Simulation summary

- Cu2WTe4 (space group P-42m): r2SCAN+rVV10 number of 3d electrons per copper atom in filled states 9.7, copper 3d band centre (filled states only, valence band top at zero) -3.02 eV, number of 5d electrons per tungsten atom in filled states 5.0, tungsten 5d band centre (filled states only, valence band top at zero) -3.06 eV, number of 5s electrons per tellurium atom in filled states 1.8, tellurium 5s band centre (filled states only, valence band top at zero) -11.40 eV
- Y2IrAuIn4 (space group Amm2): r2SCAN number of 4d electrons per yttrium atom in filled states 2.0, occupied Y 4d band centre relative to E_F -2.35 eV, number of 5d electrons per iridium atom in filled states 8.1, occupied Ir 5d band centre relative to E_F -2.36 eV, number of 5d electrons per gold atom in filled states 9.5, occupied Au 5d band centre relative to E_F -5.35 eV
- SrYbF5 (space group C2/c): r2SCAN number of 5d electrons per ytterbium atom in filled states 0.9, ytterbium 5d band centre (filled states only, valence band top at zero) -3.84 eV, number of 4f electrons per ytterbium atom in filled states 13, ytterbium 4f band centre (filled states only, valence band top at zero) -1.06 eV, number of 2p electrons per fluorine atom in filled states 5.6, fluorine 2p band centre (filled states only, valence band top at zero) -2.93 eV
- BaLa5Ag6 (space group Cmmm): r2SCAN number of 5p electrons per barium atom in filled states 5.9, occupied Ba 5p band centre relative to E_F -14.03 eV, number of 5d electrons per lanthanum atom in filled states 2.3, occupied La 5d band centre relative to E_F -1.68 eV, number of 4f electrons per lanthanum atom in filled states 0.1, occupied La 4f band centre relative to E_F -1.50 eV
- La3AlGe3 (space group Imm2): r2SCAN number of 4s electrons per germanium atom in filled states 1.3, occupied Ge 4s band centre relative to E_F -8.79 eV, number of 4p electrons per germanium atom in filled states 2.8, occupied Ge 4p band centre relative to E_F -2.75 eV
- LaCrOS2 (space group Pnma): r2SCAN number of 5d electrons per lanthanum atom in filled states 1.3, lanthanum 5d band centre (filled states only, valence band top at zero) -3.55 eV, number of 4f electrons per lanthanum atom in filled states 0.2, lanthanum 4f band centre (filled states only, valence band top at zero) -2.66 eV, number of 3d electrons per chromium atom in filled states 4.4, chromium 3d band centre (filled states only, valence band top at zero) -2.10 eV
- CrRh4Zn3 (space group Pmmm): r2SCAN number of 3d electrons per chromium atom in filled states 4.8, occupied Cr 3d band centre relative to E_F -2.16 eV, number of 4d electrons per rhodium atom in filled states 8.6, occupied Rh 4d band centre relative to E_F -2.31 eV, number of 3d electrons per zinc atom in filled states 10, occupied Zn 3d band centre relative to E_F -6.83 eV
- Ra2YAg5S6 (space group C2/m): r2SCAN number of 4d electrons per silver atom in filled states 9.8, silver 4d band centre (filled states only, valence band top at zero) -3.61 eV, number of 4d electrons per yttrium atom in filled states 1.8, number of 3p electrons per sulfur atom in filled states 5.1, sulfur 3p band centre (filled states only, valence band top at zero) -2.61 eV
- SrAg2F6 (space group P2_1/m): r2SCAN number of 4d electrons per silver atom in filled states 9.3, silver 4d band centre (filled states only, valence band top at zero) -2.07 eV, number of 2p electrons per fluorine atom in filled states 5.7, fluorine 2p band centre (filled states only, valence band top at zero) -2.65 eV
- Sr2InO3F (space group P4/nmm): r2SCAN number of 2p electrons per fluorine atom in filled states 5.8, fluorine 2p band centre (filled states only, valence band top at zero) -4.23 eV
- NaSCN·2H2O (space group C2/c): r2SCAN+rVV10 number of 1s electrons per hydrogen atom in filled states 0.4, hydrogen 1s band centre (filled states only, valence band top at zero) -7.39 eV, number of 3p electrons per sulfur atom in filled states 4.3, sulfur 3p band centre (filled states only, valence band top at zero) -1.89 eV
- CsYSnBr6 (space group P312): r2SCAN+rVV10 number of 5p electrons per cesium atom in filled states 6.0, cesium 5p band centre (filled states only, valence band top at zero) -7.33 eV, number of 4d electrons per yttrium atom in filled states 1.7, number of 5s electrons per tin atom in filled states 2.0, tin 5s band centre (filled states only, valence band top at zero) -4.65 eV, number of 5p electrons per tin atom in filled states 1.4
- Na2MgGeSe4 (space group I-42m): r2SCAN number of 4s electrons per germanium atom in filled states 1.3, germanium 4s band centre (filled states only, valence band top at zero) -9.15 eV, number of 4p electrons per germanium atom in filled states 2.3, number of 4p electrons per selenium atom in filled states 4.9, selenium 4p band centre (filled states only, valence band top at zero) -1.83 eV
- Zr2Be2Cd (space group Cmmm): r2SCAN number of 4d electrons per zirconium atom in filled states 3.0, occupied Zr 4d band centre relative to E_F -1.32 eV, number of 4d electrons per cadmium atom in filled states 9.9, occupied Cd 4d band centre relative to E_F -8.65 eV
- Y3RuPt2 (space group P4/mmm): r2SCAN number of 4d electrons per yttrium atom in filled states 2.0, occupied Y 4d band centre relative to E_F -2.68 eV, number of 4d electrons per ruthenium atom in filled states 7.5, occupied Ru 4d band centre relative to E_F -1.71 eV, number of 5d electrons per platinum atom in filled states 9.0, occupied Pt 5d band centre relative to E_F -3.50 eV
- NaCa2ReO6 (space group P2_1/c): r2SCAN number of 5d electrons per rhenium atom in filled states 3.8, rhenium 5d band centre (filled states only, valence band top at zero) -4.66 eV, number of 2p electrons per oxygen atom in filled states 5.0, oxygen 2p band centre (filled states only, valence band top at zero) -1.86 eV
- CaLa2ZnN (space group P4/mmm): r2SCAN+rVV10 number of 5d electrons per lanthanum atom in filled states 2.2, occupied La 5d band centre relative to E_F -1.48 eV, number of 4f electrons per lanthanum atom in filled states 0.2, occupied La 4f band centre relative to E_F -1.73 eV, number of 3d electrons per zinc atom in filled states 10, occupied Zn 3d band centre relative to E_F -6.59 eV
- NbRu2Zn (space group Fm-3m): r2SCAN number of 4d electrons per niobium atom in filled states 4.1, occupied Nb 4d band centre relative to E_F -2.76 eV, number of 4d electrons per ruthenium atom in filled states 7.5, occupied Ru 4d band centre relative to E_F -2.16 eV, number of 3d electrons per zinc atom in filled states 9.9, occupied Zn 3d band centre relative to E_F -6.74 eV
- SrMg11Pd (space group C2/m): r2SCAN number of 4d electrons per palladium atom in filled states 9.7, occupied Pd 4d band centre relative to E_F -3.04 eV
- MgNb4O10 (space group P1): r2SCAN number of 4d electrons per niobium atom in filled states 2.7, niobium 4d band centre (filled states only, valence band top at zero) -5.51 eV, number of 2p electrons per oxygen atom in filled states 4.9, oxygen 2p band centre (filled states only, valence band top at zero) -4.96 eV
- In5Sn6 (space group C2/m): r2SCAN number of 5s electrons per indium atom in filled states 1.3, occupied In 5s band centre relative to E_F -4.96 eV, number of 5p electrons per indium atom in filled states 1.8, occupied In 5p band centre relative to E_F -3.82 eV, number of 5s electrons per tin atom in filled states 1.5, occupied Sn 5s band centre relative to E_F -6.84 eV
- CrP4O12 (space group C2/c): r2SCAN+U number of 3d electrons per chromium atom in filled states 3.9, chromium 3d band centre (filled states only, valence band top at zero) -3.04 eV, number of 3p electrons per phosphorus atom in filled states 1.1, phosphorus 3p band centre (filled states only, valence band top at zero) -6.25 eV, number of 2p electrons per oxygen atom in filled states 4.9, oxygen 2p band centre (filled states only, valence band top at zero) -3.62 eV
- MgCdSe2 (space group Pmn21): r2SCAN+rVV10 number of 4d electrons per cadmium atom in filled states 10, cadmium 4d band centre (filled states only, valence band top at zero) -8.11 eV, number of 4p electrons per selenium atom in filled states 5.3, selenium 4p band centre (filled states only, valence band top at zero) -2.04 eV
- Zr4V4Ni3Ru (space group Amm2): r2SCAN number of 4d electrons per ruthenium atom in filled states 7.3, occupied Ru 4d band centre relative to E_F -2.89 eV
- MgAl2S4 (magnesium thioaluminate) (space group R-3m): r2SCAN+rVV10 number of 3p electrons per aluminum atom in filled states 1.6, number of 3p electrons per sulfur atom in filled states 4.9, sulfur 3p band centre (filled states only, valence band top at zero) -2.88 eV
- Sc6FeBi2 (space group P-62m): r2SCAN number of 6p electrons per bismuth atom in filled states 4.0, occupied Bi 6p band centre relative to E_F -3.11 eV
- Ta2Mn (space group Cmcm): r2SCAN number of 5d electrons per tantalum atom in filled states 4.0, occupied Ta 5d band centre relative to E_F -2.42 eV, number of 3d electrons per manganese atom in filled states 5.9, occupied Mn 3d band centre relative to E_F -1.79 eV
- Y5Ru19P12 (space group P-62m): r2SCAN number of 4d electrons per yttrium atom in filled states 2.1, occupied Y 4d band centre relative to E_F -2.81 eV, number of 4d electrons per ruthenium atom in filled states 7.4, occupied Ru 4d band centre relative to E_F -2.64 eV, number of 3p electrons per phosphorus atom in filled states 3.4, occupied P 3p band centre relative to E_F -5.11 eV
- CrCmS3 (space group Pnma): r2SCAN number of 3d electrons per chromium atom in filled states 4.7, chromium 3d band centre (filled states only, valence band top at zero) -2.55 eV, per-atom curium 6d orbital population (occupied states) 1.9, per-atom curium 5f orbital population (occupied states) 7.1, occupied Cm 5f band center relative to the VBM -3.33 eV, number of 3p electrons per sulfur atom in filled states 4.6
- Mg2Pt2Al3 (space group C2/m): r2SCAN number of 5d electrons per platinum atom in filled states 9.2, occupied Pt 5d band centre relative to E_F -4.27 eV, number of 3p electrons per aluminum atom in filled states 2.5, occupied Al 3p band centre relative to E_F -3.76 eV
- Ba2Pd6GaP (space group R-3m): r2SCAN number of 4p electrons per gallium atom in filled states 2.3, occupied Ga 4p band centre relative to E_F -2.48 eV, number of 3p electrons per phosphorus atom in filled states 3.8, occupied P 3p band centre relative to E_F -3.96 eV
- AgNiF3 (space group Cmcm): r2SCAN+U number of 4d electrons per silver atom in filled states 10, silver 4d band centre (filled states only, valence band top at zero) -0.66 eV, number of 3d electrons per nickel atom in filled states 8.2, nickel 3d band centre (filled states only, valence band top at zero) -2.41 eV, number of 2p electrons per fluorine atom in filled states 5.7, fluorine 2p band centre (filled states only, valence band top at zero) -3.84 eV